Computed values

crystal  symmetry  functional  GH [GPa]  polycrystalline Young's modulus (Hill) [GPa]  elastic constant C11 [GPa]  elastic constant C12 [GPa]  elastic constant C13 [GPa]  elastic constant C33 [GPa]
In5N2Sb3  R3m, no. 160  PET-OMat-S (machine-learned potential)  10.55  29.17  45.48  30.72  39.17  90.95